strontium nickel silver nitride (Sr2NiAgN) (P4/mmm) | r2SCAN | average Bader volume per Sr atom 19.0 Å^3 | average Bader volume per Ni atom 19.7 Å^3 | average Bader volume per Ag atom 33.0 Å^3 | average Bader volume per N atom 14.7 Å^3
C22H19CuN3O5S (P1) | r²SCAN+rVV10 | average Bader volume per N atom 12.9 Å^3 | average Bader volume per H atom 6.1 Å^3 | average Bader volume per Cu atom 11.5 Å^3 | average Bader volume per C atom 10.0 Å^3 | average Bader volume per O atom 17.1 Å^3 | average Bader volume per S atom 5.3 Å^3